Calculated properties

B3Co2NiTaW2 in No. 38; r2SCAN; average volume per atom 10 Å³ per atom